Rb3BAs2(110) in C2/c, 13.0 Å film by r2SCAN → electron affinity χ 1.21 eV
C40 NbSi2 in P6222, (0001) surface, 6.6 Å film by PBEsol → work function φ 4.14 eV; vs experimental value: NbSi2 (P6222): work function 4.19 eV (298 K)